Simulation summary

Crystal & Case & Method & Surface distortion energy [eV] & Molecular deformation energy on adsorption [eV] & Interaction energy of adsorbate and substrate frozen in their adsorbed geometries [eV] & Nonlocal dispersion contribution to the adsorption energy [eV] & ZPE change on adsorption [eV] & Maximum harmonic frequency of the adsorbate [cm⁻¹] \\
\hline
TaF$_5$ adsorbed on monolayer MoS$_2$ (freestanding) & coverage 0.72 per nm², intact & r2SCAN+rVV10 & 0.02 & 0.23 & -0.78 & -0.32 & 0.01 & 725 \\
AsH$_3$ adsorbed on F-terminated Si(100)-(2×1) with one F per dimer atom & coverage 0.85 per nm², intact & r2SCAN+rVV10 & 0.05 & 0.01 & -0.34 & -0.18 & 0.06 & 2239 \\